Computed values

crystal; symmetry; system; theory; remark; result
CaO4SrV; I4mm; applied [001]–[110] shear of +4.5%; DFT (PBE); -; "average nearest-neighbor distance ⟨dNN⟩ 2.063 Å; d_min(O–first shell) 1.887 Å; maximum first-shell bond length around oxygen 2.077 Å"
demicheleite-(Cl) (BiClS); -; -4.5% strain along [010], no Poisson relaxation; PBE+D3(BJ); -; "average nearest-neighbor distance ⟨dNN⟩ 2.741 Å; d_min(Bi–first shell) 2.649 Å; maximum first-shell bond length around bismuth 2.924 Å"
GeSi3O8; C2; +1.6% biaxial strain in the (001) plane, other dimensions held; DFT (PBEsol); -; "average nearest-neighbor distance ⟨dNN⟩ 1.633 Å; d_min(Ge–first shell) 1.740 Å; maximum first-shell bond length around germanium 1.744 Å"
AgAl3La; I4mm; lattice parameters set to LaCuAl3 values; DFT (PBE); -; "average nearest-neighbor distance ⟨dNN⟩ 2.647 Å; average Ag-site bond length (5 nearest neighbors) 2.527 Å"
CMoSnTa; Pmm2; lattice parameters set to GeMoCSn values; DFT (PBEsol); -; "average nearest-neighbor distance ⟨dNN⟩ 2.153 Å; average Ta-site bond length (4 nearest neighbors) 2.658 Å"
GeSi2O6; C2; +4.5% shear strain between [010] and [100]; DFT (PBEsol); -; "average nearest-neighbor distance ⟨dNN⟩ 1.638 Å; d_min(O–first shell) 1.620 Å; maximum first-shell bond length around oxygen 1.746 Å"
N8Si3Zr3; R3; lattice parameters set to Zr3Ge3N8 values; DFT (PBE); -; "average nearest-neighbor distance ⟨dNN⟩ 1.866 Å; average Si-site bond length (4 nearest neighbors) 1.856 Å"
Mo3S8Ta; Imm2; +1% strain along [010], no Poisson relaxation; PBE+D3(BJ); -; "average nearest-neighbor distance ⟨dNN⟩ 2.411 Å; d_min(Mo–first shell) 2.408 Å; maximum first-shell bond length around molybdenum 2.412 Å"
MgZnGa4O8; F-43m; +2.4% biaxial strain in the (110) plane, other dimensions held; DFT (PBE); -; "average nearest-neighbor distance ⟨dNN⟩ 2.036 Å; d_min(Mg–first shell) 2.025 Å; maximum first-shell bond length around magnesium 2.045 Å"
C2SiTaTi2; P3m1; applied [1-100]–[11-20] shear of +4.5%; DFT (r2SCAN); -; "average nearest-neighbor distance ⟨dNN⟩ 2.209 Å; d_min(Si–first shell) 2.641 Å; maximum first-shell bond length around silicon 2.693 Å"
AsIn; Immm; lattice parameters set to InSb values; DFT (PBEsol); -; "average nearest-neighbor distance ⟨dNN⟩ 3.006 Å; average As-site bond length (8 nearest neighbors) 3.152 Å"
Ge2MoTi; P-6m2; (0001) in-plane biaxial strain of +2.4%, no out-of-plane cell relaxation; DFT (r2SCAN); -; "average nearest-neighbor distance ⟨dNN⟩ 2.655 Å; d_min(Ge–first shell) 2.630 Å; maximum first-shell bond length around germanium 3.114 Å"
WCr7N8; P3m1; on the lattice of WMo7N8; DFT (PBEsol); doubtful; "average nearest-neighbor distance ⟨dNN⟩ 1.994 Å; average Cr-site bond length (6 nearest neighbors) 2.167 Å"
InNaS2; R-3m; (0001) in-plane biaxial strain of +3%, no out-of-plane cell relaxation; DFT (PBEsol); -; "average nearest-neighbor distance ⟨dNN⟩ 2.741 Å; d_min(In–first shell) 2.673 Å; maximum first-shell bond length around indium 2.673 Å"
NSc; F-43m; lattice parameters set to InN values; DFT (PBEsol); -; "average nearest-neighbor distance ⟨dNN⟩ 2.159 Å; average Sc-site bond length (4 nearest neighbors) 2.159 Å"
AgLiSe; P21; (001) in-plane biaxial strain of +1.5%, no out-of-plane cell relaxation; DFT (PBEsol); -; "average nearest-neighbor distance ⟨dNN⟩ 2.649 Å; d_min(Li–first shell) 2.607 Å; maximum first-shell bond length around lithium 3.489 Å"